DFT results

| crystal | symmetry | system | method | result |
|---|---|---|---|---|
| titanium carbide Ti$_6$C$_5$ | C2/m | - | r²SCAN | mean Bader charge on titanium atoms 1.62 e; mean Bader charge on carbon atoms -1.94 e |
| intermetallic SrCaAuGa | Amm2 | - | r²SCAN | nearest-neighbour bond length d(Au–Ga) 2.67 angstrom; nearest-neighbour bond length d(Ca–Au) 3.14 angstrom; nearest-neighbour bond length d(Sr–Ga) 3.28 angstrom |
| GeRuS | Pmn2$_1$ | - | r²SCAN | electron effective mass m$_n$* (density of states) 2.8 m₀; effective density of states in the conduction band at room temperature 1.2e+20 cm^-3; energy separation between the two lowest conduction bands 0.04 eV; effective mass of a hole (m*$_h$) 1.4 m₀; m$_{dh}$* 2.5 m₀; effective density of states in the valence band at room temperature 9.9e+19 cm^-3 |
| Ti3Te | Pm-3m | - | r²SCAN | Bader volume averaged over Ti sites 14.1 Å³; Bader volume averaged over Te sites 28.4 Å³ |
| Hf3Zr3NiSn2 | P-62m | - | r²SCAN | Im ε$_{inter}$ at ħω = 3 eV 12; Im ε$_{inter}$ at ħω = 5 eV 9.6 |
| cesium potassium calcium bromide Cs$_2$KCa$_2$Br$_7$ | I4/mmm | - | r²SCAN+rVV10 | in-plane (ab) electron effective mass 0.38 m₀; m$_e$* along c 0.41 m₀ |
| intermetallic BaIr$_3$Ga$_2$ | P6/mmm | 193Ir Mössbauer spectrum | r²SCAN | Ir isomer shift relative to Ir metal -0.26 mm/s |
| potassium lithium scandium bromide KLiScBr$_5$ | C2/c | - | r²SCAN+rVV10 | ΔE$_{hull}$ 38 meV atom⁻¹; cohesion energy 3.65 eV per atom; calculated density 3.35 g/cm³ |